At the rev-vdW-DF2 level, an ultrathin sheet of Ge$_{2}$Sb$_{2}$S$_{5}$ in P-3m1 (layer count 1) shows a cleavage energy of 0.31 J/m².

At the DFT-LDA level, the (100) face of cobalt zirconium silicide (Co$_{2}$ZrSi$_{2}$) in I4/mmm (3.7 Å thick) (remark: doubtful: it includes the strain energy of another functional's geometry) shows a surface energy of 2.80 J/m².

According to GGA-PBEsol, the (11-20) surface of HfN in P63mc (3.5 Å film) has a mean distance to the nearest neighbour of 2.102 Å, a distance between the film's outermost nuclei of 1.001 Å and a shortest distance between two atoms of 2.102 Å.

According to PET-OMat-S (machine-learned potential), Sc$_{3}$In$_{4}$GaBAl$_{3}$N$_{12}$ in P3 has a transverse speed of sound in a polycrystal of 3.698 km/s and an elastic Debye temperature of 524.9 K.